crystal  symmetry  system  theory  calculated band gap Eg [eV]  measured
β-Ge3N4  -  -  GGA-PBE  1.9  -
ordered Sn0.5Ge0.5Se  Pmc21  under uniaxial strain of +2% in the [100] direction  rev-vdW-DF2  0.7  -
TiGeSi  F222  +1% biaxial strain in the (001) plane, other dimensions held  GGA-PBEsol  0.0  -
Au5Sn  R32  -4.5% uniaxial strain along [1-100]  WC  0.0  unstrained Au5Sn (R32): band gap 0 eV (a metal, no gap)
ordered Hf0.6Ti0.4N  C2/m  -1.5% (100) biaxial strain  GGA-PBE  0.0  -
Zn2CdO3  Cm  -  HSE06@PBE  1.6  -
ordered Sn0.5Si0.25Ge0.25O2  Immm  +3% (001) biaxial strain  PBE0@PBE  2.8  -
ordered In0.25Ga0.25Al0.5N  P-42m  under uniaxial strain of -1% in the [100] direction  HSE06@PBE  2.9  -